Calculated properties

crystal & case & theory & e²qQ/h of ⁷³Ge [MHz] & net unpaired spin inside the atomic Voronoi polyhedron [electrons] \\
\hline
rutile germanium oxide & substitutional Ru impurity at the Ge site (Ru_Ge), charge 0, spin 1, about D2h symmetry, nucleus: Ge with 6 O at 1.86 to 1.91 Å, 3.46 Å from the atom with the most spin, mean of 4 alike & r2SCAN on HSE06 geometries & 16.6 & 0.003 \\